Computed values

[r²SCAN] bixbyite In2O3 in Ia-3, N on O's site, in its lowest form at each charge (remark: the supercell may bias an open shell's anisotropy; not checked against measurements): algebraically smallest eigenvalue of Pij, the elastic dipole tensor, in the +2 charge state with EF at the valence-band edge (positive if the crystal expands) = 2.8 eV, middle eigenvalue of the elastic dipole tensor, charge state +2, EF at the valence band maximum (positive for lattice expansion) = 8.6 eV, maximum eigenvalue of the elastic dipole tensor Pij for q = +2 and EF = E_VBM (positive = expansive) = 10.6 eV
[transition-state theory on r²SCAN+rVV10] clean (100) surface of TiN, reaction [C4H9S]* + TiCl4 → Cl* + [C4H9S]TiCl3 at a full inhibitor layer of butanethiol (bound by BuSH → C4H9S* + ½ H2; 5.6 per nm²), less one molecule per cell,, lateral cell area 1.78 nm², under 10 Pa of gas (remark: not checked against measurements; from a constrained structure, not a true saddle; its electronic state is in doubt; the reference layer relaxed to a lower form; with estimated vibrations): kB T² d ln k/dT for the reaction from the adsorbed state at 250 °C = 0.88 eV, log10 of the first-order pre-exponential factor for reaction of the adsorbed species in s⁻¹ at 250 °C = 11.1, log10 of the rate constant from the adsorbed state in s⁻¹ at 250 °C = 2.6
[optB88-vdW//rev-vdW-DF2] atomic Si adsorbed on Si-terminated NiSi2(111), surface cell area 1.15 nm² (remark: not checked against measurements; at best metastable in rev-vdW-DF2): mean formation energy per adsorbate at 16.5 per nm², against SiH4(g) and H2(g) = 0.19 eV
[ωB97M-V/SMD//B3LYP-D4] OH⁻ attack on a Si(SiH3)2(OH)-GeH3 cluster representing SiGe with Si–Ge bond rupture in aqueous medium, 1 M etchant, +3 explicit H2O, direct reaction, no adduct formed (remark: this method missed its lab check; the change with temperature is unreliable; ωB97M-V's barriers for Ge and SiGe are far above those from measured etch rates): largest free energy barrier at 80 °C measured from the reactants or any preceding minimum = 57.7 kJ mol⁻¹, log10 of the pseudo-first-order Eyring rate constant per bond in s⁻¹ at 80 °C and 1 mol/L etchant = 4.3
[r²SCAN+rVV10] single Ga atom on freestanding pristine monolayer HfSe2 in the 1T phase, at its landing site (remark: the spin state depends on the k-mesh): Hirshfeld magnetic moment of Ga = 0.00 μB, net spin moment = 1 μB
[harmonic transition-state theory on r²SCAN+rVV10//rev-vdW-DF2] reaction Mo((CH3)3CN)* → Mo(CH3C(CH2)(CH3)N)* + H* on Mo(110) (remark: the same calculation in rev-vdW-DF2 missed its lab check on barriers; a bond is so stretched that an adsorbate may be little more than its pieces; a ligand is bound by another atom than usual; the barrier may be too low, as DFT didn't follow the whole path): log10 of the forward rate constant in s⁻¹ at 200 °C = 5.1, log10 of the forward rate constant in s⁻¹ at 300 °C = 6.4, log10 of the forward rate constant in s⁻¹ at 400 °C = 7.3
[one-shot HSE06 on r²SCAN+rVV10 orbitals and geometries] freestanding (-101)-oriented monoclinic Hf0.5Zr0.5O2 (P21/c) thin film with a thickness of 8 cation layers, interleaved Hf and Zr planes, each face modified by 2 replacement(s) of one O with 2 F per 35 Å² cell (remark: not checked against measurements; the k-mesh can miss a band edge): Eea relative to the bulk conduction-band edge (mean of both sides) = 4.49 eV
[RPBE//r²SCAN+rVV10] chlorinated monoclinic HfO2(-111) surface at a Cl coverage of 9.2 nm⁻², reaction Hf(hfac)* + 3 Cl* → Hf vacancy + HfCl3(hfac)(g) at a top Hf atom (originally bonded to 4 O and 3 Cl), 1.31 nm² surface cell (remark: not checked against measurements; includes the strain of a crowded layer; may include a rearrangement of the surface): energy required for desorption of the etch product = -0.70 eV
[r²SCAN+rVV10] Si0.5Ge0.5(100)-(2×1), with one H on each dimer atom, etch step (*Ge)2(*SiH)GeH + H2O(g) + H2O(g) → (*Ge)2(*SiH)Ge(OH) + H2(g) + H2O(g) (H2O replacing H, with a second H2O as the proton's relay), 1.22 nm² cell (remark: this method missed its lab check on barriers; one random arrangement of the alloy): activation energy Ea, referenced to the adsorbed state = 1.69 eV, relative energy of the transition state, with the separated reactants as zero = 1.03 eV, ETS − E_products(ads) = 1.59 eV, overall energy barrier, desorption included (largest energy rise from any state to any later state) = 1.69 eV
[HSE06 on r²SCAN geometries] amorphous InGaZnO_x (In/Ga/Zn molar ratio 2/1/3), In atom (bonded to 6 O at 2.05 to 2.38 Å), defect-free, melt-quenched sample 1 (remark: such values missed their lab check, which had only other elements; a learned potential made the glass; the sign means little, as η is near 1): ¹¹⁵In C_Q = -323 MHz
[PBEsol ΔSCF on r²SCAN+rVV10 geometries] amorphous Si3N4 with areal densities of 4.3 × 10¹⁴ NH2/cm² and 4.3 × 10¹⁴ NH/cm², C atom (bonded to 3 H and C) of intact adsorbed butanal, 0.86 nm⁻² coverage (remark: not checked against measurements; one small patch, and a learned potential made the glass; the surface is metastable, as it has a lower form; at best metastable, as a reacted form is lower): core-level C 1s binding-energy shift (relative to C bonded to 3 H and C in gaseous butanal) = -1.15 eV
[ωB97M-V//ωB97X-D3(BJ)] gas-phase DEA pathway of CuCl(NH2) with CuCl⁻ as the ionic fragment and NH2 as the neutral fragment (remark: not checked against measurements; the double hybrid and the other functionals disagree): thermochemical threshold at 0 K = 1.00 eV